Simulation summary

Ge7Si (space group Pmm2); GFN1-xTB (tight binding); lowest ω_opt(Γ) (< 0 if imaginary) 60.26 1/cm
sphalerite-type CdTe; HSE06@PBE; calculated minimum direct band gap 1.280 eV [experimental value: band gap 1.5 eV (bulk)]
trigonal Cd6S3Se2Te (space group P31m), under uniaxial strain of +3% in the [1-100] direction; Stillinger-Weber (force field); ΔE vs. the undeformed cell 6.220 meV per atom; uniaxial normal stress (compression negative) 2.423 GPa
hexagonal BaS (space group P6_3/mmc), starting from the NiAs-type structure; HSE03; calculated band gap 3.13 eV [experimental value: BaS (rock salt, Fm-3m): band gap 3.78 eV (indirect)]
tetragonal Ru4SbP (space group P4mm); DFT-PBEsol; density of states N(E) averaged over approximately EF ± 0.2 eV 0.928 states/eV per atom
rhombohedral SbFeO3 (space group R3c), biaxial ε∥ = +0.5%, (0001) plane; PET-OMat-S (machine-learned potential); mean atomic volume 13.8 Å³ per atom
rhombohedral Bi3SbTe6 (space group R3m), biaxial ε∥ = -0.8%, (0001) plane; PBE+D3(BJ); ΔE vs. the undeformed cell 0.870 meV per atom; average of the two in-plane principal stresses (tension taken as positive) -0.529 GPa
GaIn5N6 (space group P3m1); DFT-PBEsol; mean atomic volume 14.8 Å³ per atom
rhombohedral BiSb3Si4O14 (space group R-3m); PW91; calculated band gap 2.01 eV
orthorhombic HfZrTi2Se8 (space group Pmm2); GFN1-xTB (tight binding) (remark: doubtful: the average over energy may be far from the value at the Fermi level itself, and can even change the other way); density of states N(E) averaged over approximately EF ± 0.4 eV 0.935 states/eV per atom
trigonal Al2B4N3Sb3 (space group P3m1); rev-vdW-DF2; mean atomic volume 13.9 Å³ per atom
cubic Mg15Eu6Cd8C (space group Fm-3m); PBE+U; net spin moment 1.45 μB/atom